According to DFT-r2SCAN, an O atom (bonded to 1 In, 1 Ga and 1 Zn; 3.54 Å from the defect) at an O vacancy (charge +2; the missing O was bonded to 2 In, 1 Ga and 1 Zn; nearest metals In at 2.3 Å, In at 2.5 Å, Ga at 2.5 Å, Zn at 2.5 Å and In at 3.3 Å) in amorphous In-Ga-Zn oxide (In:Ga:Zn = 1:2:1) (remark: not checked against measurements; a learned potential made the glass; without the cell's charged background, about 0.2 eV higher per unit of positive charge; with the core hole its sign may differ) has an initial-state O 1s core-level binding energy shift relative to the O average in the defect-free film of -0.08 eV and an initial-state ΔBE(O 1s) vs. the same atom without the defect of 0.18 eV.
According to DD-RSH-CAM, the point defect Re_Zr in ZrSiO₄ (zirconium orthosilicate) [I4₁/amd] (remark: the carriers may be the host's own; a charge may not be stable) has a lowest stable charge state of -3 e.
According to binary-encounter-Bethe (BEB) theory on G0W0 levels//ωB97X-D3(BJ), gaseous GeMe(OH)2 (name: dihydroxo(methyl)germanium) (remark: not checked against measurements) has a Maxwellian-averaged ionization rate coefficient at an electron temperature of 2 eV of 2.9e-16 m³/s, a Maxwellian-averaged ionization rate coefficient at an electron temperature of 3 eV of 2.1e-15 m³/s, a Maxwellian-averaged ionization rate coefficient at an electron temperature of 5 eV of 1.4e-14 m³/s and a Maxwellian-averaged ionization rate coefficient at an electron temperature of 10 eV of 7.1e-14 m³/s.
At the r2SCAN on r2SCAN+rVV10 geometries level, a surface O atom (bonded to 2 Hf, and to O of the adsorbate; 0.3 Å below the adsorbate-free surface's top heavy atom) beside adsorbed atomic O on clean monoclinic HfO₂(001) slab (adsorbed at a surface density of 0.95 × 10¹⁴ per cm²) (remark: the surface is metastable, as it has a lower form; less sure, as electrons probably drifted into a level that the hole pulls down) shows a Bader charge of O with the core hole (hole charge included) of -0.41 e.
At the optB86b-vdW on r2SCAN geometries level, vacancy-mediated migration of tin in Ti₂AlN [P6₃/mmc] (Al-site substitutional–vacancy pair, vacancy also on the Al site) (remark: the same calculation in r2SCAN missed its lab check) shows an activation energy for diffusion with a frozen-in vacancy concentration of 0.46 eV.
According to harmonic transition-state theory on rev-vdW-DF2, the reaction Si2H6* + I* → SiH3SiH2* + HI* on Mo/Si-terminated tetragonal MoSi2(110) (remark: this method missed its lab check on barriers; an adsorbate has partly split) has a log10 of the forward rate constant in s⁻¹ at 200 °C, per site at unit coverages of 2.2, a log10 of the forward rate constant in s⁻¹ at 300 °C, per site at unit coverages of 4.1, a log10 of the forward rate constant in s⁻¹ at 400 °C, per site at unit coverages of 5.5 and a common logarithm of the rate constant of the back reaction in s⁻¹ per site, at 300 °C and unit coverages of 11.2.
At the rev-vdW-DF2 level, the reaction O2* → 2 O* on Al-terminated NiAl(100) (remark: not checked against measurements) shows a surface reaction energy ΔE, each adsorbate in its own cell of -4.57 eV.
According to DFT-r2SCAN, the 14 O atoms (those within 4 Å of the defect) at an O vacancy holding one H (charge +1; as H on metal; the missing O was bonded to 1 In, 1 Ga and 1 Zn; nearest metals Zn at 1.9 Å, In at 2.2 Å, In at 3.0 Å, Zn at 3.1 Å and Zn at 3.1 Å) in amorphous oxide with a metal composition of In:Ga:Zn = 2:1:3 (remark: not checked against measurements; a learned potential made the glass; includes a lasting rearrangement of the glass; without the cell's charged background, about 0.2 eV higher per unit of positive charge) has an average O 1s XPS binding-energy shift (initial-state approximation, referenced to the same atoms without the defect) of 0.06 eV.
At the rev-vdW-DF2 level, the elementary step SiH₄(ads) → SiH₃(ads) + H(ads) on CsCl-structured RuSi(110) terminated by both Ru and Si, at a trimethylenemethane precoverage of 2.1 nm⁻² (0.97 nm² cell, tmm: trimethylenemethane) (remark: this method missed its lab check on clean surfaces' barriers) shows an activation barrier for the back reaction starting from separately adsorbed products of 0.47 eV and a TS energy vs. gas-phase reactant of -1.30 eV.
At the r2SCAN+rVV10 on r2SCAN geometries level, one excess Rh atom in hydrogenated a-SiCN at 21 at.% H (charge state q = 0, arithmetic mean over cells) (remark: not checked against measurements; the glass is a bond-switching model; the guest binds to a flaw of the glass in some cells; a saddle is unconfirmed) shows an effective migration barrier over 10 Å, measured from the lowest site of 2.77 eV.
At the r2SCAN+rVV10 level, the reaction CH3* → CH2* + H* (decomposition of an adsorbed fragment; the group's H moves to a surface N atom that is three or more bonds from its site, and its C atom bonds to a surface In atom that is two bonds from its site) at two bonded surface atoms (In-CH3 and N-H) on otherwise unpassivated InN(101̄0) surface (1.61 nm² slab cell) (remark: its electronic state is in doubt) shows a zero-point vibrational energy correction to the barrier height of -0.15 eV.
According to DFT-PBEsol, antipolar orthorhombic (Pbca) Hf0.5Zr0.5O2 with Y on 12.5% of the cation sites and F on 6.25% of the anion sites (stress-free, one quasi-random Hf14Zr14Y4O60F4 cell) (remark: not checked against measurements) has a calculated energy band gap (counting any defect levels) of 4.0 eV.